Simulation summary

compound	symmetry	system	functional	remark	relative energy E_rel (reference: I-4m2 ordering) [meV per atom]
RuNi2Pt2Pd	P4/mmm	-	PET-OMat-S (machine-learned potential)	-	13.03
GeSc2S4	Fmmm	-	LDA	doubtful: it includes the strain energy of another functional's geometry	40.62
CsLiCdSe2	P2/c	-	LDA	doubtful: it includes the strain energy of another functional's geometry	12.16
SrCuMnGe2	F222	F222 order	LDA	not the ground state; doubtful: it includes the strain energy of another functional's geometry	5.559
CrHfCN	Imma	-	HSE12s	doubtful: it includes the strain energy of another functional's geometry	-9.766